{"compound": "monoclinic Li5PCl2", "space_group": "No. 10", "system": "neutral lithium vacancy defect (site 1 of 5), 32-atom cell", "method": "PBE", "average outward displacement of the defect's nearest neighbors [Å]": -0.101, "maximum host-atom displacement [Å]": 0.344}
{"compound": "trigonal Zn6S2Se3Te", "space_group": "No. 156", "system": "neutral zinc vacancy defect (site 5 of 6), 36-atom cell", "method": "PBEsol", "average outward displacement of the defect's nearest neighbors [Å]": -0.243, "maximum host-atom displacement [Å]": 0.290}